Task: estimate the HSE result for Ga-for-Sn substitution in a freestanding 1T-phase SnSe₂ monolayer (remark: not checked against measurements).
Answer: ΔH_f for q = 0 with solid Ga and α-Sn as reservoirs 0.85 eV

Q: What does rev-vdW-DF2 give for Cr on Mo's site in free-standing monolayer 2H-MoS2 (remark: a lower bound, as the guest's own compounds aren't counted; not checked against measurements)?
A: The E^f(q = 0) at the Mo-rich limit, Cr chemical potential set by bulk bcc Cr is 0.77 eV and the E^f(q = 0) at the S-rich limit, Cr chemical potential set by bulk bcc Cr is -1.91 eV.

Task: estimate the r2SCAN+rVV10 result for Hf on S's site in free-standing monolayer 2H-WS2 (remark: not checked against measurements).
Answer: formation energy when neutral (from hcp Hf and α-S) 3.39 eV

Task: estimate the rev-vdW-DF2 result for Mo-site Au in free-standing 2H-MoSe₂ single layer (remark: a lower bound, as the guest's own compounds aren't counted; not checked against measurements).
Answer: formation energy of the neutral defect, Mo-rich, relative to face-centred cubic Au 5.53 eV and formation energy of the neutral defect, Se-rich, relative to face-centred cubic Au 3.68 eV

Q: What does HSE give for a vacancy of P beside a vacancy of P across the layer in free-standing monolayer phosphorene (remark: depends on the cell's size; not checked against measurements)?
A: The formation energy when neutral (from black P) is 2.39 eV and the formation energy when neutral (with P from the monolayer itself) is 2.41 eV.

Q: What does rev-vdW-DF2 give for Ag on Pd's site in free-standing monolayer PdSe2 (pentagonal) (remark: a lower bound, as the guest's own compounds aren't counted; not checked against measurements)?
A: The formation energy of the neutral defect, Se-rich, relative to face-centred cubic Ag is 0.77 eV and the formation energy of the neutral defect, Pd-rich, relative to face-centred cubic Ag is 1.15 eV.

Q: What does r2SCAN+rVV10 give for Mo on Te's site in free-standing monolayer 2H-MoTe2 (remark: not checked against measurements)?
A: The formation energy when neutral (from bcc Mo and solid Te) is 4.10 eV, the E_f (q = 0, Mo-rich) is 3.76 eV and the E_f (q = 0, Te-rich) is 4.76 eV.

Q: What does HSE give for interstitial W inside the layer in free-standing monolayer WSe2 (2H) under 4% biaxial tension (remark: not checked against measurements)?
A: The defect formation energy in the neutral charge state, with the W chemical potential set by bcc W is 3.07 eV, the E_f (q = 0, W-rich) is 3.07 eV and the E_f (q = 0, Se-rich) is 4.87 eV.

Q: What does r2SCAN+rVV10 give for interstitial Co inside the layer in free-standing monolayer 1T-SnS2 (remark: the same atoms are lower as another defect; not checked against measurements)?
A: The neutral defect formation energy (hcp cobalt reference) is 1.61 eV.

Q: What does r2SCAN+rVV10 give for Ga-site Si in free-standing GaSe single layer (remark: a lower bound, as the guest's own compounds aren't counted; not checked against measurements)?
A: The neutral-state formation energy, Ga-rich, relative to Si in the cubic diamond structure (Fd-3m) is 2.12 eV and the neutral-state formation energy, Se-rich, relative to Si in the cubic diamond structure (Fd-3m) is 0.86 eV.

Task: estimate the rev-vdW-DF2 result for freestanding InSe monolayer with one In vacancy (remark: not checked against measurements).
Answer: neutral defect formation energy relative to bulk In 2.44 eV, E_f (q = 0, In-rich) 2.44 eV and E_f (q = 0, Se-rich) 1.55 eV

Q: What does HSE give for substitutional O at the N site in a freestanding β-ZrNCl monolayer (remark: depends on the cell's size; not checked against measurements)?
A: The formation energy when neutral (from O2 gas and N2 gas) is -2.20 eV.

Task: estimate the r2SCAN+rVV10 result for Ni-for-Pt substitution in a freestanding 1T-phase PtSe₂ monolayer (remark: not checked against measurements).
Answer: formation energy when neutral (from fcc Ni and fcc Pt) 0.53 eV

Q: What does rev-vdW-DF2 give for Sb_Ge substitutional impurity in free-standing monolayer GeSe with a puckered honeycomb lattice (remark: a lower bound, as the guest's own compounds aren't counted; not checked against measurements)?
A: The ΔH_f(q = 0), Ge-rich, Sb referenced to its elemental solid is 0.95 eV and the ΔH_f(q = 0), Se-rich, Sb referenced to its elemental solid is 0.66 eV.

Task: estimate the r2SCAN+rVV10 result for monolayer 1T-HfS₂ (free-standing) containing CH_S (remark: depends on the cell's size; not checked against measurements).
Answer: formation energy when neutral (from graphite, H2 gas and α-S) 3.94 eV

Task: estimate the HSE result for one Sn adatom on unsupported puckered single-layer SnS (remark: not checked against measurements).
Answer: formation energy in the 0 charge state from α-Sn 1.54 eV, E_f (q = 0, Sn-rich) 1.54 eV and E_f (q = 0, S-rich) 2.36 eV

Task: estimate the rev-vdW-DF2 result for W-site Nb in free-standing WSi₂N₄ single layer (remark: a carrier spreads over the cell; not checked against measurements).
Answer: formation energy for q = 0, chemical potentials from bcc Nb and bcc W -0.31 eV

Task: estimate the r2SCAN+rVV10 result for Mn on Zr's site in free-standing monolayer 1T-ZrSe2 (remark: not checked against measurements).
Answer: formation energy when neutral (from α-Mn and hcp Zr) 3.11 eV

Q: What does HSE give for substitutional P on the S site in a freestanding pentagonal PdS₂ monolayer (remark: a hybrid suits the metal reservoir poorly; not checked against measurements)?
A: The formation energy when neutral (from black P and α-S) is 0.57 eV.

Q: What does r2SCAN+rVV10 give for substitutional point defect Cr_B in an unsupported h-BN monolayer (remark: depends on the cell's size; not checked against measurements)?
A: The formation energy of the neutral defect with respect to body-centered cubic chromium and α-boron is 4.63 eV.